Simulation summary

When Mo0.5W0.5Te2 on MoSeS is calculated with HSE06 with r²SCAN's spin-orbit shift, the calculated band gap of MoSeS is 1.94 eV and the calculated band gap of Mo<sub>0.5</sub>W<sub>0.5</sub>Te<sub>2</sub> is 1.29 eV.
When a Sb<sub>2</sub>Te<sub>2</sub>Se/InSe van der Waals heterostructure is calculated with HSE06 with r²SCAN's spin-orbit shift, the calculated band gap of InSe is 2.39 eV and the calculated band gap of Sb<sub>2</sub>Te<sub>2</sub>Se is 0.762 eV.